Relaxed structures from a DFT study of these cases:
- H2 adsorbed on AlN(0001), with NH2 on three in four of the top Al atoms and NH3 on the rest, carrying the product of N-H* + MoO2(acac)2 → N-MoO(OH)(acac)2*
- the reaction MoO(OH)(acac)2* + H2 → MoHO(OH)(acac)* + Hacac on AlN(0001), with NH2 on three in four of the top Al atoms and NH3 on the rest, carrying the product of N-H* + MoO2(acac)2 → N-MoO(OH)(acac)2*
- the reaction MoO(OH)(acac)2* + H2 → (MoO(OH)(acac)2·H2)* (with its H-H bond parted) on AlN(0001), with NH2 on three in four of the top Al atoms and NH3 on the rest, carrying the product of N-H* + MoO2(acac)2 → N-MoO(OH)(acac)2*
- the reaction MoO(OH)(acac)2* + H2 → MoHO(acac)2* + H2O on AlN(0001), with NH2 on three in four of the top Al atoms and NH3 on the rest, carrying the product of N-H* + MoO2(acac)2 → N-MoO(OH)(acac)2*

They can include metastable forms and reference structures, such as a clean host or a free molecule. Learned potentials proposed many of the starting structures, and made any amorphous part.

A slab (Al48C10H50MoN60O6), relaxed in r2SCAN+rVV10 with the first 57 atoms held:
175
Lattice="10.7517 0 0 -5.3759 9.3113 0 0 0 32.5" pbc="T T F"
H 1.787 0.009 6
H -0.886 1.552 6
H 1.786 3.095 6
H 7.163 3.113 6
H 4.49 4.656 6
H 1.787 6.216 6
H 7.163 6.199 6
H -0.885 7.759 6
H 1.787 9.303 6
N 7.169 0.002 7.022
N 4.48 1.552 7.023
N 9.854 1.552 7.022
N 1.793 3.106 7.022
N 7.169 3.103 7.022
N -0.896 4.656 7.023
N 4.478 4.656 7.022
N -3.583 6.209 7.023
N 1.793 6.206 7.022
N -0.897 7.76 7.023
N 4.48 7.759 7.023
N -3.583 9.31 7.023
Al 3.621 0.063 7.587
Al 0.896 1.552 7.617
Al 6.199 1.552 7.587
Al 3.62 3.04 7.587
Al -1.755 3.167 7.587
Al 0.823 4.656 7.587
Al 6.272 4.656 7.617
Al -1.755 6.144 7.587
Al 3.62 6.271 7.587
Al 0.896 7.76 7.617
Al 6.199 7.759 7.587
Al 3.621 9.248 7.587
N 3.584 0 9.482
N 8.96 0 9.482
N 0.896 1.552 9.482
N 6.272 1.552 9.482
N -1.792 3.104 9.482
N 3.584 3.104 9.482
N 0.896 4.656 9.482
N 6.272 4.656 9.482
N -1.792 6.208 9.482
N 3.584 6.208 9.482
N -4.48 7.759 9.482
N 0.896 7.759 9.482
Al 1.792 0 10.07
Al 7.168 0 10.07
Al -0.896 1.552 10.07
Al 4.48 1.552 10.07
Al 1.792 3.104 10.07
Al 7.168 3.104 10.07
Al -0.896 4.656 10.07
Al 4.48 4.656 10.07
Al -3.584 6.208 10.07
Al 1.792 6.208 10.07
Al -0.896 7.759 10.07
Al 4.48 7.759 10.07
N 1.788 0.003 11.941
N 1.792 3.103 11.945
N -0.895 4.656 11.947
N 4.481 4.657 11.949
N 7.161 6.204 11.943
N -0.884 7.762 11.948
N 9.854 1.546 11.96
N 4.489 1.553 11.959
N 7.162 3.102 11.955
N 1.79 6.215 11.955
N 4.476 7.761 11.963
N 1.795 9.305 11.954
Al -1.797 6.215 12.543
Al -1.796 9.309 12.548
Al 6.286 1.538 12.583
Al 0.901 1.554 12.562
Al 3.584 3.108 12.562
Al 8.956 3.107 12.551
Al 0.9 4.658 12.559
Al 6.267 4.655 12.577
Al 3.581 6.202 12.573
Al -4.478 7.76 12.562
Al 0.903 7.766 12.599
Al 3.573 9.307 12.586
N 3.565 0.002 14.416
N 0.897 1.56 14.434
N -1.789 3.113 14.432
N 3.583 3.099 14.443
N 0.894 4.656 14.435
N -1.8 6.22 14.408
N -4.476 7.762 14.439
N 6.294 1.525 14.477
N 6.267 4.653 14.451
N 3.584 6.199 14.456
N 0.906 7.774 14.487
N 3.578 9.31 14.497
Al 4.48 1.536 14.966
Al -0.889 1.561 14.995
Al -0.898 4.681 14.966
Al 4.481 7.743 15.016
Al -0.901 7.774 15.046
Al 1.78 0.011 15.058
Al 1.793 3.106 15.069
Al 7.167 3.109 15.065
Al 4.482 4.644 15.092
Al 1.791 6.207 15.089
Al 7.166 6.203 15.055
Al 1.799 9.297 15.214
N 1.659 0.099 16.888
N 4.533 1.55 16.88
N -0.871 1.852 16.898
N 7.275 3.145 16.915
N 1.625 3.188 16.914
N 4.504 4.5 16.928
N -0.992 4.856 16.903
N 1.764 6.101 16.918
N 7.053 6.217 16.909
N -1.032 7.725 16.867
N 4.683 7.755 16.923
N 7.284 0.033 17.128
H 0.034 2.36 17.088
H 9.106 2.48 17.133
H -1.065 5.887 17.096
H 5.464 7.078 17.117
H 4.611 2.528 17.203
H 1.646 4.192 17.151
H -1.849 4.39 17.233
H -1.779 8.311 17.221
H 5.141 8.641 17.154
H 5.341 1.055 17.257
H 7.292 2.211 17.318
H 6.43 3.549 17.315
H 7.063 5.3 17.338
H 1.603 0.949 17.424
H 3.726 1.148 17.353
H 3.613 4.354 17.38
H -0.181 4.495 17.398
H 2.654 6.182 17.387
H -2.935 6.717 17.353
H 1.138 6.703 17.435
H 5.032 5.137 17.508
H -0.271 7.902 17.515
H -3.631 8.633 17.525
H 9.788 1.11 17.594
H 2.229 2.734 17.594
H 3.929 7.606 17.606
Mo 1.833 9.141 18.899
O 3.046 7.59 19.167
O 0.456 8.156 19.158
O 9.137 0.717 19.34
O 6.347 1.614 19.286
O 3.453 2.168 19.343
H 1.101 0.242 19.54
H 0.647 1.937 19.533
H 2.273 4.523 19.469
H 2.531 6.859 19.523
H 8.382 3.247 19.654
C 3.867 3.169 19.942
C 6.359 2.69 20.007
C 0.593 1.018 20.119
C 5.233 3.435 20.295
C 2.852 4.227 20.349
C 9.922 0.616 20.355
C 7.692 3.172 20.497
H 3.304 5.108 20.804
H 5.411 4.346 20.85
H 1.15 1.152 21.043
H 7.61 4.138 20.989
H 2.143 3.786 21.054
H 8.118 2.448 21.193
O 1.866 9.186 21.181
C 9.538 0.192 21.617
C 2.834 9.186 21.978
H 10.296 0.167 22.387
C 2.523 8.863 23.414
H 2.042 7.884 23.458
H 7.173 0.275 23.79
H 3.405 8.868 24.05

A slab (Al48C10H52MoN60O6), relaxed in r2SCAN+rVV10 with the first 57 atoms held:
177
Lattice="10.7517 0 0 -5.3759 9.3113 0 0 0 32.5" pbc="T T F"
H 1.787 0.009 6
H -0.886 1.552 6
H 1.786 3.095 6
H 7.163 3.113 6
H 4.49 4.656 6
H 1.787 6.216 6
H 7.163 6.199 6
H -0.885 7.759 6
H 1.787 9.303 6
N 7.169 0.002 7.022
N 4.48 1.552 7.023
N 9.854 1.552 7.022
N 1.793 3.106 7.022
N 7.169 3.103 7.022
N -0.896 4.656 7.023
N 4.478 4.656 7.022
N -3.583 6.209 7.023
N 1.793 6.206 7.022
N -0.897 7.76 7.023
N 4.48 7.759 7.023
N -3.583 9.31 7.023
Al 3.621 0.063 7.587
Al 0.896 1.552 7.617
Al 6.199 1.552 7.587
Al 3.62 3.04 7.587
Al -1.755 3.167 7.587
Al 0.823 4.656 7.587
Al 6.272 4.656 7.617
Al -1.755 6.144 7.587
Al 3.62 6.271 7.587
Al 0.896 7.76 7.617
Al 6.199 7.759 7.587
Al 3.621 9.248 7.587
N 3.584 0 9.482
N 8.96 0 9.482
N 0.896 1.552 9.482
N 6.272 1.552 9.482
N -1.792 3.104 9.482
N 3.584 3.104 9.482
N 0.896 4.656 9.482
N 6.272 4.656 9.482
N -1.792 6.208 9.482
N 3.584 6.208 9.482
N -4.48 7.759 9.482
N 0.896 7.759 9.482
Al 1.792 0 10.07
Al 7.168 0 10.07
Al -0.896 1.552 10.07
Al 4.48 1.552 10.07
Al 1.792 3.104 10.07
Al 7.168 3.104 10.07
Al -0.896 4.656 10.07
Al 4.48 4.656 10.07
Al -3.584 6.208 10.07
Al 1.792 6.208 10.07
Al -0.896 7.759 10.07
Al 4.48 7.759 10.07
N 1.788 0.003 11.941
N 1.793 3.103 11.945
N -0.895 4.656 11.947
N 4.481 4.657 11.949
N 7.161 6.204 11.943
N -0.884 7.763 11.948
N 9.855 1.546 11.959
N 4.489 1.553 11.959
N 7.162 3.102 11.954
N 1.79 6.215 11.955
N 4.476 7.761 11.964
N 1.795 9.305 11.953
Al -1.797 6.215 12.543
Al -1.796 9.309 12.547
Al 6.286 1.538 12.583
Al 0.902 1.554 12.562
Al 3.584 3.108 12.562
Al 8.956 3.107 12.55
Al 0.901 4.658 12.559
Al 6.267 4.655 12.577
Al 3.581 6.203 12.573
Al -4.477 7.76 12.562
Al 0.903 7.767 12.599
Al 3.573 9.307 12.586
N 3.565 0.003 14.416
N 0.897 1.56 14.435
N -1.789 3.112 14.43
N 3.583 3.099 14.443
N 0.895 4.656 14.435
N -1.8 6.22 14.408
N -4.476 7.762 14.44
N 6.294 1.524 14.477
N 6.267 4.653 14.452
N 3.583 6.199 14.457
N 0.906 7.774 14.487
N 3.579 9.31 14.498
Al 4.481 1.536 14.968
Al -0.889 1.562 14.994
Al -0.898 4.68 14.965
Al 4.482 7.743 15.016
Al -0.902 7.774 15.044
Al 1.781 0.011 15.057
Al 1.794 3.106 15.07
Al 7.167 3.109 15.064
Al 4.482 4.644 15.093
Al 1.791 6.206 15.089
Al 7.167 6.203 15.055
Al 1.8 9.297 15.214
N 1.663 0.1 16.887
N 4.526 1.553 16.882
N -0.869 1.853 16.897
N 7.274 3.146 16.913
N 1.628 3.186 16.916
N 4.505 4.502 16.929
N -0.99 4.852 16.899
N 1.761 6.098 16.919
N 7.057 6.217 16.91
N -1.022 7.721 16.866
N 4.685 7.755 16.924
N 7.289 0.033 17.128
H 0.036 2.362 17.087
H 9.108 2.482 17.132
H -1.058 5.882 17.096
H 5.467 7.078 17.118
H 4.593 2.533 17.204
H 1.65 4.19 17.152
H -1.849 4.391 17.232
H -1.772 8.294 17.234
H 5.143 8.641 17.155
H 3.717 1.142 17.344
H 5.335 1.066 17.27
H 7.294 2.212 17.317
H 6.429 3.546 17.315
H 7.069 5.299 17.337
H 1.594 0.952 17.42
H 3.61 4.387 17.384
H -0.182 4.488 17.398
H 2.642 6.212 17.398
H -2.931 6.715 17.356
H 1.108 6.673 17.431
H 5.048 5.134 17.501
H -0.251 7.924 17.495
H -3.627 8.637 17.528
H 9.791 1.112 17.593
H 2.239 2.734 17.591
H 3.932 7.605 17.607
Mo 1.84 9.145 18.898
O 3.037 7.583 19.163
O 0.446 8.185 19.164
O 9.153 0.709 19.333
O 6.379 1.625 19.288
O 3.492 2.176 19.363
H 1.123 0.272 19.53
H 0.646 1.961 19.539
H 2.296 4.514 19.471
H 2.522 6.857 19.529
H 8.421 3.253 19.629
C 3.909 3.184 19.947
H -0.269 5.947 19.885
C 6.4 2.705 20.004
C 0.605 1.035 20.116
H -0.394 5.233 20.064
C 9.938 0.615 20.349
C 5.278 3.453 20.292
C 2.898 4.249 20.346
C 7.738 3.186 20.479
H 5.46 4.368 20.84
H 3.356 5.145 20.764
H 1.16 1.168 21.041
H 7.663 4.157 20.964
H 2.208 3.826 21.08
H 8.168 2.466 21.177
O 1.884 9.182 21.18
C 9.558 0.186 21.61
C 2.855 9.175 21.972
H 10.317 0.162 22.379
H 2.156 7.809 23.44
C 2.551 8.827 23.404
H 7.137 0.173 23.771
H 3.422 8.899 24.053

A slab (Al48C10H52MoN60O6), relaxed in r2SCAN+rVV10 with the first 57 atoms held:
177
Lattice="10.7517 0 0 -5.3759 9.3113 0 0 0 32.5" pbc="T T F"
H 1.787 0.009 6
H -0.886 1.552 6
H 1.786 3.095 6
H 7.163 3.113 6
H 4.49 4.656 6
H 1.787 6.216 6
H 7.163 6.199 6
H -0.885 7.759 6
H 1.787 9.303 6
N 7.169 0.002 7.022
N 4.48 1.552 7.023
N 9.854 1.552 7.022
N 1.793 3.106 7.022
N 7.169 3.103 7.022
N -0.896 4.656 7.023
N 4.478 4.656 7.022
N -3.583 6.209 7.023
N 1.793 6.206 7.022
N -0.897 7.76 7.023
N 4.48 7.759 7.023
N -3.583 9.31 7.023
Al 3.621 0.063 7.587
Al 0.896 1.552 7.617
Al 6.199 1.552 7.587
Al 3.62 3.04 7.587
Al -1.755 3.167 7.587
Al 0.823 4.656 7.587
Al 6.272 4.656 7.617
Al -1.755 6.144 7.587
Al 3.62 6.271 7.587
Al 0.896 7.76 7.617
Al 6.199 7.759 7.587
Al 3.621 9.248 7.587
N 3.584 0 9.482
N 8.96 0 9.482
N 0.896 1.552 9.482
N 6.272 1.552 9.482
N -1.792 3.104 9.482
N 3.584 3.104 9.482
N 0.896 4.656 9.482
N 6.272 4.656 9.482
N -1.792 6.208 9.482
N 3.584 6.208 9.482
N -4.48 7.759 9.482
N 0.896 7.759 9.482
Al 1.792 0 10.07
Al 7.168 0 10.07
Al -0.896 1.552 10.07
Al 4.48 1.552 10.07
Al 1.792 3.104 10.07
Al 7.168 3.104 10.07
Al -0.896 4.656 10.07
Al 4.48 4.656 10.07
Al -3.584 6.208 10.07
Al 1.792 6.208 10.07
Al -0.896 7.759 10.07
Al 4.48 7.759 10.07
N 1.788 0.003 11.941
N 1.792 3.103 11.944
N -0.895 4.656 11.946
N 4.481 4.657 11.949
N 7.161 6.204 11.943
N -0.884 7.762 11.948
N 9.855 1.546 11.959
N 4.488 1.553 11.959
N 7.162 3.102 11.954
N 1.79 6.215 11.954
N 4.476 7.761 11.963
N 1.795 9.305 11.953
Al 8.956 3.107 12.55
Al -1.797 6.215 12.543
Al -1.796 9.309 12.547
Al 6.286 1.538 12.582
Al 0.901 1.554 12.562
Al 3.584 3.108 12.562
Al 0.9 4.658 12.558
Al 6.266 4.655 12.576
Al 3.581 6.203 12.573
Al -4.477 7.761 12.561
Al 0.903 7.766 12.599
Al 3.573 9.307 12.586
N 3.565 0.002 14.415
N 0.897 1.56 14.434
N -1.789 3.112 14.43
N 3.583 3.099 14.442
N 0.894 4.656 14.435
N -1.8 6.219 14.407
N -4.476 7.762 14.439
N 6.294 1.525 14.475
N 6.266 4.653 14.451
N 3.583 6.199 14.457
N 0.907 7.774 14.486
N 3.578 9.31 14.496
Al 4.481 1.536 14.966
Al -0.889 1.561 14.994
Al -0.898 4.681 14.965
Al 4.481 7.743 15.016
Al -0.901 7.774 15.042
Al 1.78 0.011 15.057
Al 1.794 3.106 15.069
Al 7.167 3.109 15.063
Al 4.482 4.644 15.093
Al 1.79 6.206 15.09
Al 7.167 6.203 15.053
Al 1.8 9.297 15.212
N 1.662 0.098 16.887
N 4.527 1.547 16.88
N -0.869 1.852 16.897
N 7.274 3.148 16.912
N 1.628 3.185 16.916
N 4.505 4.502 16.929
N -0.99 4.853 16.901
N 1.758 6.097 16.919
N 7.055 6.217 16.908
N -1.024 7.719 16.864
N 4.681 7.753 16.924
N 7.289 0.034 17.124
H 0.036 2.36 17.087
H 9.108 2.48 17.133
H -1.057 5.884 17.096
H 5.463 7.076 17.118
H 4.594 2.524 17.207
H 1.651 4.19 17.151
H -1.85 4.391 17.231
H -1.777 8.291 17.228
H 5.135 8.639 17.16
H 3.719 1.134 17.34
H 5.336 1.058 17.264
H 7.296 2.215 17.317
H 6.427 3.548 17.312
H 7.067 5.299 17.334
H 1.594 0.948 17.423
H 3.611 4.379 17.384
H -0.181 4.485 17.395
H 2.636 6.206 17.404
H -2.934 6.715 17.355
H 1.105 6.674 17.429
H 5.045 5.134 17.504
H -0.257 7.921 17.498
H -3.634 8.632 17.525
H 9.791 1.111 17.594
H 2.238 2.733 17.59
H 3.925 7.598 17.603
Mo 1.836 9.148 18.895
O 3.023 7.581 19.163
O 0.434 8.201 19.159
O 9.153 0.705 19.334
O 6.386 1.633 19.282
O 3.495 2.181 19.355
H 1.124 0.238 19.549
H 0.658 1.93 19.532
H 2.266 4.489 19.512
H 2.512 6.865 19.554
H 8.432 3.249 19.656
C 6.402 2.707 20.008
C 3.911 3.182 19.95
C 0.607 1.012 20.121
C 5.278 3.452 20.298
C 9.936 0.603 20.351
C 2.896 4.235 20.37
C 7.738 3.182 20.497
H 3.351 5.139 20.775
H 5.457 4.362 20.855
H 1.157 1.154 21.048
H 7.662 4.15 20.986
H 2.234 3.804 21.125
H 0.47 6.654 21.102
H 8.157 2.457 21.197
O 1.876 9.184 21.175
H 0.571 6.007 21.459
C 9.55 0.173 21.61
C 2.845 9.171 21.97
H 10.308 0.143 22.381
H 2.061 7.849 23.437
C 2.533 8.833 23.403
H 7.176 0.236 23.783
H 3.415 8.84 24.041

A slab (Al48C10H50MoN60O6), relaxed in r2SCAN+rVV10 with the first 57 atoms held:
175
Lattice="10.7517 0 0 -5.3759 9.3113 0 0 0 32.5" pbc="T T F"
H 1.787 0.009 6
H -0.886 1.552 6
H 1.786 3.095 6
H 7.163 3.113 6
H 4.49 4.656 6
H 1.787 6.216 6
H 7.163 6.199 6
H -0.885 7.759 6
H 1.787 9.303 6
N 7.169 0.002 7.022
N 4.48 1.552 7.023
N 9.854 1.552 7.022
N 1.793 3.106 7.022
N 7.169 3.103 7.022
N -0.896 4.656 7.023
N 4.478 4.656 7.022
N -3.583 6.209 7.023
N 1.793 6.206 7.022
N -0.897 7.76 7.023
N 4.48 7.759 7.023
N -3.583 9.31 7.023
Al 3.621 0.063 7.587
Al 0.896 1.552 7.617
Al 6.199 1.552 7.587
Al 3.62 3.04 7.587
Al -1.755 3.167 7.587
Al 0.823 4.656 7.587
Al 6.272 4.656 7.617
Al -1.755 6.144 7.587
Al 3.62 6.271 7.587
Al 0.896 7.76 7.617
Al 6.199 7.759 7.587
Al 3.621 9.248 7.587
N 3.584 0 9.482
N 8.96 0 9.482
N 0.896 1.552 9.482
N 6.272 1.552 9.482
N -1.792 3.104 9.482
N 3.584 3.104 9.482
N 0.896 4.656 9.482
N 6.272 4.656 9.482
N -1.792 6.208 9.482
N 3.584 6.208 9.482
N -4.48 7.759 9.482
N 0.896 7.759 9.482
Al 1.792 0 10.07
Al 7.168 0 10.07
Al -0.896 1.552 10.07
Al 4.48 1.552 10.07
Al 1.792 3.104 10.07
Al 7.168 3.104 10.07
Al -0.896 4.656 10.07
Al 4.48 4.656 10.07
Al -3.584 6.208 10.07
Al 1.792 6.208 10.07
Al -0.896 7.759 10.07
Al 4.48 7.759 10.07
N 1.788 0.003 11.941
N 1.792 3.103 11.945
N -0.895 4.656 11.947
N 4.48 4.657 11.949
N 7.16 6.204 11.943
N -0.885 7.762 11.948
N 9.855 1.546 11.96
N 4.488 1.554 11.959
N 7.162 3.102 11.954
N 1.79 6.215 11.954
N 4.476 7.761 11.964
N 1.795 9.306 11.953
Al 8.956 3.107 12.549
Al -1.797 6.214 12.542
Al -1.796 9.309 12.547
Al 6.285 1.538 12.583
Al 0.902 1.555 12.563
Al 3.584 3.108 12.564
Al 0.901 4.659 12.561
Al 6.266 4.655 12.577
Al 3.581 6.202 12.574
Al -4.477 7.76 12.561
Al 0.903 7.766 12.598
Al 3.572 9.307 12.585
N 3.566 0.003 14.417
N 0.897 1.561 14.437
N -1.79 3.112 14.429
N 3.583 3.099 14.445
N 0.895 4.658 14.437
N -1.801 6.218 14.406
N -4.474 7.763 14.439
N 6.293 1.525 14.478
N 6.266 4.653 14.451
N 3.584 6.199 14.458
N 0.906 7.774 14.484
N 3.576 9.31 14.497
Al 4.481 1.537 14.971
Al -0.89 1.562 14.99
Al -0.898 4.68 14.966
Al 4.482 7.743 15.013
Al -0.902 7.771 15.038
Al 1.783 0.011 15.057
Al 1.794 3.108 15.075
Al 7.167 3.109 15.063
Al 4.483 4.643 15.096
Al 1.793 6.209 15.096
Al 7.166 6.203 15.054
Al 1.796 9.296 15.213
N 1.665 0.108 16.89
N 4.518 1.535 16.887
N -0.87 1.849 16.894
N 7.272 3.149 16.912
N 1.627 3.191 16.923
N 4.512 4.496 16.931
N -0.988 4.845 16.901
N 1.767 6.112 16.918
N 7.056 6.212 16.91
N -1.012 7.701 16.86
N 4.698 7.773 16.915
N 7.267 0.031 17.132
H 0.035 2.358 17.087
H 9.108 2.474 17.136
H -1.048 5.879 17.095
H 5.456 7.074 17.116
H 5.2 8.645 17.117
H 4.59 2.505 17.231
H 1.651 4.197 17.155
H -1.85 4.387 17.231
H -1.769 8.253 17.245
H 5.318 1.03 17.271
H 3.7 1.12 17.33
H 7.298 2.219 17.325
H 6.421 3.544 17.307
H 7.07 5.291 17.329
H 1.592 0.967 17.412
H 3.617 4.375 17.385
H -0.181 4.473 17.395
H 2.62 6.21 17.447
H -2.934 6.707 17.362
H 5.046 5.138 17.5
H 1.078 6.624 17.45
H -0.237 7.936 17.472
H -3.599 8.655 17.539
H 9.793 1.102 17.584
H 2.244 2.75 17.6
H 3.943 7.672 17.608
Mo 1.797 9.168 18.903
O 2.962 7.582 19.076
O 0.32 8.353 19.164
O 6.427 1.679 19.305
O 9.166 0.759 19.362
O 3.539 2.273 19.374
H 0.644 2.001 19.512
H 1.191 0.334 19.591
H 2.802 5.017 19.602
H 8.49 3.278 19.709
H 3.41 7.547 19.928
C 6.455 2.746 20.044
C 3.962 3.251 20
C 0.626 1.101 20.128
C 9.969 0.633 20.347
C 5.339 3.497 20.344
C 2.973 4.32 20.432
C 7.793 3.197 20.546
H 2.015 3.859 20.671
H 5.529 4.392 20.923
H 1.154 1.292 21.06
H 7.725 4.154 21.059
H 8.204 2.452 21.23
O 1.941 9.115 21.168
H 3.324 4.907 21.282
C 9.619 0.103 21.59
C 2.921 9.082 21.955
H 10.389 0.049 22.346
H 2.054 7.766 23.384
C 2.625 8.696 23.378
H 7.362 0.151 23.822
H 3.524 8.586 23.981

A slab (Al48C10H52MoN60O6), relaxed in r2SCAN+rVV10 with the first 57 atoms held:
177
Lattice="10.7517 0 0 -5.3759 9.3113 0 0 0 32.5" pbc="T T F"
H 1.787 0.009 6
H -0.886 1.552 6
H 1.786 3.095 6
H 7.163 3.113 6
H 4.49 4.656 6
H 1.787 6.216 6
H 7.163 6.199 6
H -0.885 7.759 6
H 1.787 9.303 6
N 7.169 0.002 7.022
N 4.48 1.552 7.023
N 9.854 1.552 7.022
N 1.793 3.106 7.022
N 7.169 3.103 7.022
N -0.896 4.656 7.023
N 4.478 4.656 7.022
N -3.583 6.209 7.023
N 1.793 6.206 7.022
N -0.897 7.76 7.023
N 4.48 7.759 7.023
N -3.583 9.31 7.023
Al 3.621 0.063 7.587
Al 0.896 1.552 7.617
Al 6.199 1.552 7.587
Al 3.62 3.04 7.587
Al -1.755 3.167 7.587
Al 0.823 4.656 7.587
Al 6.272 4.656 7.617
Al -1.755 6.144 7.587
Al 3.62 6.271 7.587
Al 0.896 7.76 7.617
Al 6.199 7.759 7.587
Al 3.621 9.248 7.587
N 3.584 0 9.482
N 8.96 0 9.482
N 0.896 1.552 9.482
N 6.272 1.552 9.482
N -1.792 3.104 9.482
N 3.584 3.104 9.482
N 0.896 4.656 9.482
N 6.272 4.656 9.482
N -1.792 6.208 9.482
N 3.584 6.208 9.482
N -4.48 7.759 9.482
N 0.896 7.759 9.482
Al 1.792 0 10.07
Al 7.168 0 10.07
Al -0.896 1.552 10.07
Al 4.48 1.552 10.07
Al 1.792 3.104 10.07
Al 7.168 3.104 10.07
Al -0.896 4.656 10.07
Al 4.48 4.656 10.07
Al -3.584 6.208 10.07
Al 1.792 6.208 10.07
Al -0.896 7.759 10.07
Al 4.48 7.759 10.07
N 1.791 0.004 11.951
N 9.857 1.545 11.965
N 4.485 1.553 11.965
N 1.787 3.105 11.957
N 7.165 3.108 11.956
N -0.894 4.654 11.962
N 4.482 4.656 11.954
N 1.789 6.216 11.969
N 7.163 6.203 11.951
N -0.888 7.755 11.955
N 4.479 7.762 11.97
N 1.792 9.308 11.954
Al 8.955 3.102 12.548
Al -1.792 9.302 12.545
Al 6.286 1.548 12.564
Al 0.901 1.551 12.565
Al 3.581 3.109 12.552
Al 0.898 4.659 12.56
Al 6.269 4.657 12.577
Al -1.8 6.209 12.554
Al 3.587 6.203 12.56
Al -4.471 7.759 12.558
Al 0.896 7.774 12.586
Al 3.57 9.308 12.571
N -1.79 3.099 14.435
N 3.574 3.1 14.438
N -1.807 6.197 14.432
N -4.466 7.768 14.441
N -1.788 9.297 14.422
N 8.943 0 14.481
N 6.289 1.545 14.452
N 0.898 1.558 14.452
N 0.896 4.668 14.468
N 6.261 4.655 14.456
N 3.584 6.203 14.452
N 0.902 7.784 14.479
Al 4.484 1.54 14.932
Al 1.81 0.011 15.048
Al 9.849 1.556 14.985
Al -0.907 4.658 14.983
Al 1.786 6.226 15.011
Al 4.488 7.758 14.985
Al 1.795 3.113 15.07
Al 7.165 3.112 15.069
Al 4.48 4.636 15.085
Al 7.157 6.202 15.081
Al -0.904 7.74 15.067
Al 7.16 0.016 15.178
N 4.563 1.528 16.852
N -0.736 1.571 16.909
N 1.694 3.1 16.923
N 7.283 3.242 16.898
N 4.45 4.534 16.929
N -0.975 4.602 16.918
N 7.037 6.174 16.918
N 1.992 6.381 16.923
N -0.896 7.603 16.875
N 4.718 7.74 16.888
N -3.576 9.301 16.911
N 7.145 0.04 17.074
H 0.116 2.153 17.094
H 5.111 6.813 17.088
H 1.995 7.392 17.141
H 5.574 8.312 17.06
H 10.269 0.639 17.218
H 5.437 1.079 17.16
H 4.584 2.493 17.205
H -1.9 4.161 17.159
H 2.922 6.021 17.154
H 3.806 1.005 17.281
H 6.426 3.575 17.321
H -0.94 5.569 17.257
H -2.8 8.797 17.328
H 7.528 2.427 17.446
H 2.329 2.479 17.404
H -0.236 4.097 17.398
H 7.342 5.355 17.425
H -1.66 7.241 17.424
H 1.585 0.779 17.499
H 1.619 3.899 17.546
H 3.663 4.264 17.498
H 5.146 5.007 17.488
H -3.612 6.987 17.505
H -0.195 7.988 17.492
H 9.288 1.821 17.616
H 1.386 5.988 17.666
H 4.054 7.94 17.687
Mo 7.233 0.121 18.871
O 8.509 1.661 19.128
O 1.193 4.97 19.109
O 3.41 8.183 19.133
O 0.688 7.738 19.284
O 5.846 1.511 19.369
H 5.038 4.103 19.6
H 3.098 7.391 19.59
H 9.244 1.314 19.65
H -1.564 9.048 19.706
H 3.704 2.966 19.759
C 0.251 4.925 19.945
H 0.285 2.787 19.968
C -0.302 7.367 20.012
C 4.617 3.327 20.245
C -0.556 6.028 20.313
C 5.605 2.213 20.422
C -1.221 8.429 20.542
C -0.011 3.604 20.629
H -1.053 3.48 20.924
H -1.388 5.827 20.976
O 7.414 0.051 21.067
H -2.08 8.005 21.06
H 4.343 3.783 21.194
H -0.685 9.1 21.216
H 0.612 3.543 21.527
C 6.178 1.969 21.673
C 7.033 0.895 21.943
H 5.898 2.621 22.489
H 8.627 0.639 23.334
C 7.534 0.666 23.341
H 1.823 8.998 23.691
H 7.196 1.431 24.037
